According to PW6B95-D3(BJ)//ωB97X-D3(BJ), the gas-phase oxidative addition Ir(hfac)(CO)2 + CH4 → IrH(hfac)(CH3)(CO)2 (hfac: hexafluoroacetylacetonate) (remark: the same calculation in ωB97M-V missed its lab check on activation energies) has an activation enthalpy at 298 K relative to the separated reactants on the singlet surface of 159.3 kJ mol⁻¹.
According to r2SCAN-D4//ωB97X-D3(BJ), the gas-phase protolysis RhF6 + HN(CH3)2 → Rh(N(CH3)2)F5 + HF (remark: the same calculation in ωB97M-V missed its lab check on activation energies) has an activation enthalpy ΔH‡ at 298 K (quartet pathway, relative to isolated reactants) of -56.0 kJ mol⁻¹.
According to PBE0-D3(BJ)//ωB97X-D3(BJ), the gas-phase protolysis Sc(MeCp)3 + HI → Sc(MeCp)2I + MeCpH (MeCpH: 1-methylcyclopentadiene) (remark: the same calculation in ωB97M-V missed its lab check on activation energies) has an activation enthalpy at 298 K relative to the separated reactants on the singlet surface of -10.3 kJ mol⁻¹.
According to PW6B95-D3(BJ)//ωB97X-D3(BJ), the gas-phase silylation Hf(N(CH3)2)3Cp + Si2H6 → Hf(N(CH3)2)2(SiH3)Cp + SiH3N(CH3)2 (remark: not checked against measurements) has an activation enthalpy at 298 K relative to the separated reactants on the singlet surface of 53.1 kJ mol⁻¹.